First-principles data

undercoordinated Si atom (two bonds to O, one to Si, one dangling) near the boundary between SiO2 and the (110) surface of Si0.75Ge0.25 strained to a Si substrate, 1.4 Å into the amorphous SiO2 from interface 1, total charge 0, reaction: Si• + H2S → Si-SH + H; RPBE + transition-state theory with a kT/h prefactor (remark: one path at one site in one model; the bonds that change differ from those named; the released atom ends up bonded, not free; may include a change elsewhere in the stack; not checked against measurements); common logarithm of the zero-point-corrected back-reaction rate in s⁻¹ at 125 °C: -3.8; common logarithm of the zero-point-corrected back-reaction rate in s⁻¹ at 400 °C: 3.2
near-interface Si dangling bond backed by three O, SiO2 on Si0.5Ge0.5(001) strained to Si, 3.6 Å into the amorphous SiO2 from interface 2, total charge 0, reaction: Si• + H2S → Si-SH + H; HISS + transition-state theory with a kT/h prefactor (remark: one path at one site in one model; not checked against measurements); common logarithm of the zero-point-corrected back-reaction rate in s⁻¹ at 125 °C: 10.6; common logarithm of the zero-point-corrected back-reaction rate in s⁻¹ at 400 °C: 11.8
a Ge dangling bond (backed by three Ge) near the interface of GeO2 on Ge(001), 1.5 Å into the Ge from interface 2, total charge -1, reaction: Ge-H → H in one of that atom's back bonds; r2SCAN + transition-state theory with a kT/h prefactor (remark: one path at one site in one model; not checked against measurements); common logarithm of the zero-point-corrected back-reaction rate in s⁻¹ at 125 °C: 8.3; common logarithm of the zero-point-corrected back-reaction rate in s⁻¹ at 400 °C: 10.4
V_O near the a-SiO2/β-Ga2O3(-201) interface, 5.1 Å into the amorphous SiO2 from interface 1, total charge 0, reaction: Si-Si + a free H atom → Si• + H-Si, or a bridge of H; RPBE + transition-state theory with a kT/h prefactor (remark: one path at one site in one model; not checked against measurements); common logarithm of the zero-point-corrected back-reaction rate in s⁻¹ at 125 °C: 0.4; common logarithm of the zero-point-corrected back-reaction rate in s⁻¹ at 400 °C: 5.7
Si dangling bond (three C back-bonds) near the nitrided SiO2/4H-SiC(0001) and (000-1) interfaces, 0.7 Å into the 4H-SiC from interface 1, the Si face, (0001), of 4H-SiC against nitrided SiO2, total charge 0, reaction: Si-F + H2O → Si-OH + HF; r2SCAN + transition-state theory with a kT/h prefactor (remark: one path at one site in one model; an end point may not be fully relaxed; not checked against measurements); common logarithm of the zero-point-corrected back-reaction rate in s⁻¹ at 125 °C: -5.6; common logarithm of the zero-point-corrected back-reaction rate in s⁻¹ at 400 °C: 2.2
a Si dangling bond (backed by three Si) near the interface of HfO2 on Si(001), 0.6 Å into the Si from interface 1, the upper (001) face of Si against HfO2, total charge 0, reaction: Si• + HCl → Si-Cl + H; RPBE + transition-state theory with a kT/h prefactor (remark: one path at one site in one model; the bonds that change differ from those named; the released atom ends up bonded, not free; more than one step, with one saddle converged; no saddle lies above both ends; not checked against measurements); common logarithm of the zero-point-corrected back-reaction rate in s⁻¹ at 125 °C: -0.8; common logarithm of the zero-point-corrected back-reaction rate in s⁻¹ at 400 °C: 5.0
missing O atom near the interface of amorphous La2O3 with amorphous HfO2, 0.5 Å into the amorphous HfO2 from interface 1, total charge 0, reaction: the O vacancy + H2 → 2 H on its cations; RPBE + transition-state theory with a kT/h prefactor (remark: one path at one site in one model; may include a change elsewhere in the stack; a lower spin state wasn't relaxed; not checked against measurements); common logarithm of the zero-point-corrected back-reaction rate in s⁻¹ at 125 °C: -27.3; common logarithm of the zero-point-corrected back-reaction rate in s⁻¹ at 400 °C: -10.6